compound & symmetry & case & theory & remark & result \\
\hline
zinc-blende Si$_{0.5}$Ge$_{0.5}$ & - & $\mathrm{Co_{i}}$, an ordered alloy, charge 0, spin 3/2, about Td symmetry, nucleus: Co with 4 Si at 2.44 to 2.45 Å and 6 Ge at 2.80 to 2.81 Å, part of the defect and with the most spin & DD-PBE0 on HSE06 geometries & - & local spin population from Voronoi analysis 1.765 electrons \\
diamond cubic Si & - & $\mathrm{Li_{i}}$-$\mathrm{Zn_{Si}}$ associate, charge 0, spin 1/2, about C1 symmetry, nucleus: Si with 3 Si at 2.33 to 2.37 Å, 1 Zn at 2.45 Å and 1 Li at 2.65 Å, 3.85 Å from the atom with the most spin & DD-PBE0 on HSE06 geometries & probably depends on the cell's size & local spin population from Voronoi analysis 0.083 electrons \\
monoclinic HfO$_2$ & - & $\mathrm{Nb_{Hf}}$-$\mathrm{La_{Hf}}$ associate, charge -1, spin 1/2, about C1 symmetry, nucleus: Hf with 7 O at 2.05 to 2.23 Å, 3.38 Å from the atom with the most spin & HSE06 & - & local spin population from Voronoi analysis 0.005 electrons; d-projected spin magnetization within the atom's PAW sphere 0.005 electrons \\
theta-Al$_2$O$_3$ & - & $\mathrm{Si_{Al}}$-$\mathrm{Mg_{Al}}$ associate, charge +1, spin 1/2, on the Al site with 4 O at a mean 1.77 Å and the Al site with 6 O at a mean 1.93 Å, about C1 symmetry, nucleus: Si with 4 O at 1.62 to 1.67 Å, part of the defect, 4.38 Å from the atom with the most spin & PBEsol on HSE06 geometries & HSE06, which gave the structure, may spread the hole too far & local spin population from Voronoi analysis 0.000 electrons \\
hafnon (HfSiO$_4$) & - & $\mathrm{V_{Hf}}$-$\mathrm{P_{Si}}$ associate, charge 0, spin 1/2, about C1 symmetry, nucleus: Si with 4 O at 1.61 to 1.70 Å, 1.7 Å from the atom with the most spin & PBEsol on HSE06 geometries & this charge is never the stable one & local spin population from Voronoi analysis -0.005 electrons \\
rutile SnO$_2$ & - & $\mathrm{Ni_{Sn}}$, charge -1, spin 3/2, about D2h symmetry, nucleus: Sn with 6 O at 2.04 to 2.09 Å, 3.15 Å from the atom with the most spin, mean of 2 alike & DD-PBE0 on HSE06 geometries & the ground state is unsure & local spin population from Voronoi analysis -0.001 electrons \\
2H-AlN & - & $\mathrm{Ti_{Al}}$-$\mathrm{Ga_{Al}}$ associate, charge 0, spin 1/2, about C1 symmetry, nucleus: Ga with 4 N at 1.93 to 1.96 Å, part of the defect, 3.19 Å from the atom with the most spin & DD-PBE0 on HSE06 geometries & - & local spin population from Voronoi analysis 0.008 electrons \\
anatase TiO$_2$ & I4$_1$/amd & $\mathrm{Mn_{Ti}}$, charge -1, spin 2, about D2d symmetry, nucleus: Mn with 6 O at 1.90 to 2.02 Å, part of the defect and with the most spin & PBEsol on HSE06 geometries & - & local spin population from Voronoi analysis 3.464 electrons \\
ordered Hf$_{0.5}$Zr$_{0.5}$O$_2$ & Pc & $\mathrm{Y_{Hf}}$-$\mathrm{Sr_{Hf}}$ associate, polar orthorhombic phase, Hf and Zr in alternate (001) planes, charge 0, spin 1/2, about C1 symmetry, nucleus: Hf with 7 O at 1.96 to 2.25 Å, 3.14 Å from the atom with the most spin & r2SCAN on HSE06 geometries & a lower, rearranged state exists & local spin population from Voronoi analysis -0.004 electrons \\
4H-SiC & P63mc & Pt on Si's site, 4H polytype, charge +1, spin 1/2, on the hexagonal site of Si, about Cs symmetry, nucleus: Pt with 4 C at 2.01 to 2.07 Å, part of the defect and with the most spin & PBEsol on HSE06 geometries & - & local spin population from Voronoi analysis 0.273 electrons \\
wurtzite GaN & - & $\mathrm{V_{Ga}}$-$\mathrm{Mn_{Ga}}$ associate, charge 0, spin 5/2, about Cs symmetry, nucleus: Mn with 4 N at 1.72 to 1.98 Å, part of the defect and with the most spin & HSE06 & may be spin-contaminated & local spin population from Voronoi analysis 3.189 electrons; local s-channel spin population (PAW-sphere projection) 0.020 electrons; p-orbital spin population in the atom's PAW sphere 0.037 electrons; d-projected spin magnetization within the atom's PAW sphere 3.066 electrons \\
beta-Ga$_2$O$_3$ & - & $\mathrm{Cd_{Ga}}$, charge 0, spin 1/2, on the Ga site with 6 O at a mean 2.00 Å, about C1 symmetry, nucleus: Cd with 6 O at 2.11 to 2.26 Å, part of the defect, 2.17 Å from the atom with the most spin & r2SCAN on HSE06 geometries & - & local spin population from Voronoi analysis 0.108 electrons \\
InGaZnO4 & P2/m & W on In's site next to interstitial F, Ga and Zn ordered in rows, charge +1, spin 1/2, on the In site with 6 O at a mean 2.19 Å, about Cs symmetry, nucleus: In with 6 O at 2.12 to 2.32 Å, 3.32 Å from the atom with the most spin, mean of 2 alike & r2SCAN on HSE06 geometries & sensitive to the k-mesh & local spin population from Voronoi analysis 0.001 electrons \\
hexagonal La2O3 & P-3m1 & Ge on La's site next to Si on La's site, charge -1, spin 1/2, about C1 symmetry, nucleus: La with 7 O at 2.32 to 2.75 Å, 3.86 Å from the atom with the most spin & r2SCAN on HSE06 geometries & this charge is never the stable one & local spin population from Voronoi analysis 0.005 electrons \\
MgO & Fm-3m & Sc on Mg's site next to Sc on Mg's site, charge +1, spin 1/2, about D2h symmetry, nucleus: Sc with 6 O at 2.11 to 2.17 Å, part of the defect and with the most spin, mean of 2 alike & DD-PBE0 on HSE06 geometries & - & local spin population from Voronoi analysis 0.394 electrons \\
Ge-I & - & $\mathrm{Fe_{Ge}}$, at the measured lattice, charge -2, spin 2, about D2d symmetry, nucleus: Ge with 4 Ge at 2.43 to 2.45 Å, 6.17 Å from the atom with the most spin, mean of 4 alike & HSE06 & - & local spin population from Voronoi analysis 0.007 electrons; local s-channel spin population (PAW-sphere projection) 0.002 electrons; p-orbital spin population in the atom's PAW sphere 0.002 electrons \\